DFT results

When the InCl2(H2O)-SbH2 + H2O2 reaction in water (In–Sb bond oxidation, cluster model of InSb) (3 further explicit waters, etchant at 1 mol/L, a second alternative to the lowest path found, multistep oxidation) is calculated with LC-ωPBE-D3(BJ)/SMD//B3LYP-D4 (remark: this method missed its lab check; rough, as a constrained structure stands in for a saddle; a closed shell was kept, though an open one is lower; the metal has fewer neighbors than in many solids, so may react far more easily than its film; the metal may hold too few waters; ωB97M-V's barriers on metals are below measured ones), the overall free-energy barrier ΔG‡ (25 °C, largest climb from the reactants or any earlier minimum) is 153.9 kJ/mol.
When one extra Pt atom in WC (P-6m2) (having taken the site of one C, which it pushed off) is calculated with DFT-r2SCAN, the q_Bader(Pt) is -0.78 e, the local magnetic moment on Pt is 0 μB, the relaxation volume is 21.1 Å^3, the shortest platinum-carbon distance is 1.99 Å and the shortest platinum-tungsten distance is 2.37 Å.
When the aqueous oxidation of the Ge-H bond of Ge(GeH3)3-H (a cluster model of germanium) by H2O2 with F⁻ (3 further explicit waters, etchant at 1 mol/L, its parts already together, one-step oxidation) is calculated with ωB97M-V/SMD//B3LYP-D4 (remark: this method missed its lab check; the change with temperature is unreliable; B3LYP-D4 and ωB97M-V disagree, so the saddle may be misplaced; probably too high, as this functional overestimates saddles with a long O-O bond; ωB97M-V's barriers for Ge and SiGe are far above those from measured etch rates), the overall free-energy barrier ΔG‡ (80 °C, largest climb from the reactants or any earlier minimum) is 165.2 kJ/mol and the log10 of the Eyring rate constant per bond (s⁻¹) at 80 °C and 1 M preassociated etchant is -11.6.
When a Nb_Hf-V_O pair in m-HfO2 (charge -3, spin 1, on the O site with 3 Hf at a mean 2.08 Å, about C1 symmetry, nucleus: Hf with 6 O at 2.11 to 2.46 Å and 1 Nb at 2.78 Å, 2.78 Å from the atom with the most spin) is calculated with DFT-HSE06 (remark: hardly checked against measurements for such a metal; the ground state is unsure; the isotropic part lacks core polarization), the A_iso(¹⁷⁷Hf) is 63.4 MHz and the axial part (A∥ − A_iso)/2 of the ¹⁷⁷Hf hyperfine tensor is 4.02 MHz.
When substitutional Ti on the Ga site at a perfect basal ⟨a⟩ screw dislocation in GaN (P6_3mc) (Burgers vector 1/3⟨11-20⟩, line along ⟨11-20⟩, core structure: shuffle set, in the middle of a six-membered ring, one defect per 12.7 Å of line) is calculated with HSE06 on r2SCAN geometries (remark: the same calculation in r2SCAN missed its lab check in Si), the defect–dislocation binding energy for q = +1, positive for attraction is 0.56 eV.
When SiH4* on Mo3Si(110) (Si-terminated) with 7.4 Br per nm² pre-adsorbed (1.35 nm² cell) is calculated with optB88-vdW//rev-vdW-DF2 (remark: the same calculation in rev-vdW-DF2 missed its lab check on clean surfaces), the adsorbate binding energy (negative = attractive) is -0.25 eV.
When an In atom (bonded to 4 O and 1 H; to 5 O without the defect; 2.00 Å from the defect) at an O vacancy holding one H (charge -1; as H on metal; the missing O was bonded to 2 In, 1 Ga and 1 Zn; nearest metals Ga at 2.1 Å, In at 2.2 Å, Zn at 2.2 Å, In at 2.4 Å and Zn at 3.2 Å) in amorphous In-Ga-Zn oxide (In:Ga:Zn = 1:3:2) is calculated with LAK on r2SCAN geometries (remark: such values missed their lab check, which had only other elements; a learned potential made the glass; it may ionize in a larger cell; metals trap two of the electrons, and in HSE06 such forms are almost never as stable as charge +1), the quadrupole coupling constant C_Q of ¹¹⁵In is 250 MHz.
We ran r2SCAN-D4//ωB97X-D3(BJ) on the gas-phase ion-pair formation e⁻ + VHEt3 → VHEt2⁺ (rearranged) + C2H5⁻ + e⁻ (remark: not checked against measurements; a ground state's spin is unsure) and found that its minimum energy thermochemically required for the reaction at 0 K is 8.97 eV.